Simulation summary

Within PET-OMAD-S (machine-learned potential), Zr$_{2}$Ta$_{2}$AgAu (P4mm, #99) is found to have a highest Γ-point phonon frequency of the simulation cell of 196.5 1/cm and a ZrTaAg–ZrTaAu mixing energy (P4/nmm endmembers as reference) of -3.604 meV/atom.

Within PET-OMAD-S+D3(BJ) (machine-learned potential), CsCu2VS4 (Ama2) is found to have a highest Γ-point phonon frequency of the simulation cell of 487.9 1/cm.

hafnium oxide (Pa$\bar{3}$, #205) was studied in DFT-PBEsol, where its highest Γ-point phonon frequency of the simulation cell equals 685.9 1/cm.

Within DFT-HSE06, In3GaAs3P (Pmm2) is found to have a highest Γ-point phonon frequency of the simulation cell of 323.6 1/cm and an In$_{3}$GaP$_{4}$–In$_{3}$GaAs$_{4}$ mixing energy (Pmm2 endmembers as reference) of 7.866 meV/atom.

K$_{2}$NaH$_{2}$F (Cm, #8) was studied in SevenNet-0 (machine-learned potential), where its highest Γ-point phonon frequency of the simulation cell equals 749.9 1/cm and its K$_{3}$H$_{2}$F–Na$_{3}$H$_{2}$F mixing energy (P$\bar{3}$m1 endmembers as reference) equals 33.54 meV/atom.

ordered AlGeSe$_{1.5}$S$_{0.5}$ (Fmm2, #42) was studied in PET-MAD-S 1.6 (machine-learned potential), where its highest Γ-point phonon frequency of the simulation cell equals 462.1 1/cm.

Within PET-MAD-S 1.6+D3(BJ) (machine-learned potential), Cu$_{2}$ZnSiSeSTe$_{2}$ (Cm, #8) is found to have a highest Γ-point phonon frequency of the simulation cell of 418.2 1/cm and a Cu$_{2}$ZnSiS$_{2}$Te$_{2}$–Cu$_{2}$ZnSiSe$_{2}$Te$_{2}$ mixing energy (Fmm2 endmembers as reference) of -1.114 meV/atom.

Within DFT-r2SCAN, Ba$_{2}$TiSnS$_{6}$ (R$\bar{3}$, #148) is found to have a highest Γ-point phonon frequency of the simulation cell of 376.5 1/cm.